{"formula": "NiAlSi", "sg": "P4/nmm", "xc": "r2SCAN meta-GGA", "bulk modulus [GPa]": 149}
{"formula": "AgScS2", "sg": "P3m1", "xc": "r2SCAN+rVV10", "bulk modulus [GPa]": 78}
{"formula": "AgFeV2O7", "sg": "P-1", "xc": "r2SCAN+U", "bulk modulus [GPa]": 90}
{"formula": "NbSe", "sg": "R-3m", "xc": "r2SCAN meta-GGA", "bulk modulus [GPa]": 94}
{"formula": "BaGeTeO6", "sg": "P312", "xc": "r2SCAN meta-GGA", "bulk modulus [GPa]": 106}
{"formula": "PON", "sg": "I-43m", "xc": "r2SCAN meta-GGA", "bulk modulus [GPa]": 14, "expt.": "PON (cristobalite-type, I-42d): bulk modulus 83 GPa (298 K, nonhydrostatic compression, Birch-Murnaghan fit spanning a subtle transition at 12-20 GPa, synchrotron X-ray diffraction)"}
{"formula": "Zr2CoNiGeSb", "sg": "R3m", "xc": "r2SCAN meta-GGA", "bulk modulus [GPa]": 147}
{"formula": "Y6Al2C", "sg": "Fm-3m", "xc": "r2SCAN meta-GGA", "bulk modulus [GPa]": 61}
{"formula": "Ti2O2Te", "sg": "I4/mmm", "xc": "r2SCAN+U", "bulk modulus [GPa]": 96}
{"formula": "Lu3MgAs3Te", "sg": "I-43m", "xc": "r2SCAN meta-GGA", "bulk modulus [GPa]": 74}
{"formula": "Sr3NdGe4O12", "sg": "Im-3m", "xc": "r2SCAN+rVV10", "bulk modulus [GPa]": 193}
{"formula": "VIrGe", "sg": "F-43m", "xc": "r2SCAN+rVV10", "bulk modulus [GPa]": 210}
{"formula": "Ag2MgGeO4", "sg": "I-4", "xc": "r2SCAN meta-GGA", "bulk modulus [GPa]": 103}
{"formula": "Pb7Mn2Si6O21", "sg": "R32", "xc": "r2SCAN meta-GGA", "bulk modulus [GPa]": 55}
{"formula": "Ba3WO6", "sg": "I41/a", "xc": "r2SCAN+U", "bulk modulus [GPa]": 97}
{"formula": "La4Ir6O19", "sg": "I23", "xc": "r2SCAN meta-GGA", "bulk modulus [GPa]": 136}